{"compound": "CrNbS2Se2", "space_group": "P2/m", "method": "rev-vdW-DF2", "electronic density of states near the Fermi level (within about 0.2 eV) [states/eV per atom]": 0.439, "degree of spin polarisation around EF [%]": 17.19, "maximum local spin moment [μB]": 2.397}